formula, space group, case, method, remark, result
CdS, P63mc, "I2 stacking fault on (0001), ε⊥ = −3% (tension positive), energies as enthalpies at the resulting constant normal stress", r²SCAN, not checked against measurements, fault energy 15.5 mJ/m²
Nb, Im-3m, "in shear on (001) along [100], other stresses relaxed", r²SCAN, the structure may change to another form before the highest stress, stiffness of the softest long-wavelength acoustic wave (at 29.8% shear strain) 1.8 GPa